Computed values

We ran r2SCAN+rVV10 on layered hexagonal Al0.67Sc0.33N with Hf donors on 18.8% of the cation sublattice and compensating metal-site vacancies on 6.25% of it, flat layers imposed (cell and ions relaxed to zero stress, single Al20Sc16Hf9N48 SQS cell) and found that its effective number of nearest neighbors of Al is 4.3, its average length of bonds to Al is 1.979 angstrom, its effective number of nearest neighbors of Sc is 4.7, its average length of bonds to Sc is 2.127 angstrom, its effective number of nearest neighbors of Hf is 4.7 and its average length of bonds to Hf is 2.092 angstrom.
We ran r2SCAN+rVV10 on layered hexagonal (held flat) AlN with Mg on 8.33% of the cation sites and Hf on 8.33% of the cation sites (stress-free, one quasi-random Al40Mg4Hf4N48 cell) and found that its effective number of nearest neighbors of Al is 4.5, its average length of bonds to Al is 1.953 angstrom, its effective number of nearest neighbors of Mg is 4.9, its average length of bonds to Mg is 2.081 angstrom, its effective number of nearest neighbors of Hf is 4.8 and its average length of bonds to Hf is 2.072 angstrom.
When layered hexagonal (held flat) Al0.67Sc0.33N with B on 8.33% of the cation sites (clamped to the wurtzite phase's (0001) plane at +1% biaxial strain, one quasi-random Al28Sc16B4N48 cell) is calculated with r2SCAN+rVV10, the effective number of nearest neighbors of Al is 3.7, the average length of bonds to Al is 1.895 angstrom, the effective number of nearest neighbors of Sc is 4.4, the average length of bonds to Sc is 2.080 angstrom, the effective number of nearest neighbors of B is 2.7 and the average length of bonds to B is 1.478 angstrom.
When w-AlN:Sc with Sc at 16.7% of cation sites (film orientation (0001), +1% biaxial strain, Al40Sc8N48 simulation cell, one quasi-random structure) is calculated with r2SCAN+rVV10, the effective number of nearest neighbors of Al is 4.0, the average length of bonds to Al is 1.906 angstrom, the effective number of nearest neighbors of Sc is 4.0, the average length of bonds to Sc is 2.074 angstrom, the effective number of nearest neighbors of N is 3.9 and the average length of bonds to N is 1.924 angstrom.
We ran r2SCAN+rVV10 on w-AlN:Sc with Sc at 41.7% of cation sites (film orientation (0001), +3% biaxial strain, Al28Sc20N48 simulation cell, one quasi-random structure) and found that its effective number of nearest neighbors of Al is 3.9, its average length of bonds to Al is 1.929 angstrom, its effective number of nearest neighbors of Sc is 4.3, its average length of bonds to Sc is 2.115 angstrom, its effective number of nearest neighbors of N is 3.9 and its average length of bonds to N is 1.987 angstrom.
We ran r2SCAN+rVV10 on wurtzite AlN with Ca on 8.33% of the cation sites and Zr on 8.33% of the cation sites ((0001) film at -2% biaxial strain, one quasi-random Al40Ca4Zr4N48 cell) and found that its effective number of nearest neighbors of Al is 3.9, its average length of bonds to Al is 1.885 angstrom, its effective number of nearest neighbors of Ca is 4.0, its average length of bonds to Ca is 2.231 angstrom, its effective number of nearest neighbors of Zr is 4.1 and its average length of bonds to Zr is 2.055 angstrom.
We ran r2SCAN+rVV10 on w-Al0.67Sc0.33N:Ga with Ga at 25% of cation sites (cell and ions relaxed to zero stress, single Al20Sc16Ga12N48 SQS cell) and found that its effective number of nearest neighbors of Al is 4.0, its average length of bonds to Al is 1.905 angstrom, its effective number of nearest neighbors of Ga is 4.0, its average length of bonds to Ga is 1.963 angstrom, its effective number of nearest neighbors of Sc is 4.0 and its average length of bonds to Sc is 2.075 angstrom.
When tetragonal (P42/nmc) Hf0.5Zr0.5O2 with Al on 6.25% of the cation sites and Ta on 6.25% of the cation sites (stress-free, one quasi-random Hf14Zr14Al2Ta2O64 cell) is calculated with r2SCAN+rVV10 (remark: the tetragonal cell is distorted, and is tetragonal only on average), the effective number of nearest neighbors of Al is 4.0, the average length of bonds to Al is 1.805 angstrom, the effective number of nearest neighbors of Hf is 6.4, the average length of bonds to Hf is 2.125 angstrom, the effective number of nearest neighbors of Zr is 6.1 and the average length of bonds to Zr is 2.121 angstrom.